Q: What does PBE0 give for In5GaAl4P4As6 in Pm (remark: doubtful: it includes the strain energy of another functional's geometry)?
A: The energy of mixing ΔE_mix (reference states: Ga3Al2P2As3 and In3Al2P2As3, both in space group Cm) is 0.468 meV atom⁻¹.